Simulation summary

Compound	Space group	Functional	Result
ordered K<sub>2</sub>NaP<sub>0.5</sub>As<sub>0.5</sub>	P-6m2	PBEsol	lowest zone-center optical phonon frequency (negative if imaginary) 61.15 cm^-1
Ag<sub>2</sub>Rh<sub>3</sub>Sb	P-3m1	HSE06	C<sub>33</sub> 304.4 GPa; C<sub>44</sub> 38.08 GPa; ν (Hill average) 0.393; longitudinal sound speed in the polycrystalline material 4.492 km s⁻¹; isotropic aggregate V<sub>S</sub> 1.883 km s⁻¹; elastic-constant Debye temperature T<sub>D</sub> 253.5 K